{"formula": "Al2GaP3(010) surface", "sg": "Imm2", "case": "11.7-Å-thick slab", "xc": "DFT-LDA", "surface energy [J/m^2]": 1.1}
{"formula": "CuAl3", "sg": "R-3m", "case": "(010) surface, 5.6 Å film", "xc": "GGA-PBEsol", "surface energy [J/m^2]": 1.2}
{"formula": "NbHfCN(11-20) surface", "sg": "P3m1", "case": "9.3-Å-thick slab", "xc": "SevenNet-l3i5 (machine-learned potential)", "surface energy [J/m^2]": 2.4}
{"formula": "Al2NP(11-20) surface", "sg": "R3m", "case": "3.5-Å-thick slab", "xc": "GGA-PBEsol", "remark": "doubtful: it includes the strain energy of another functional's geometry", "surface energy [J/m^2]": 0.5}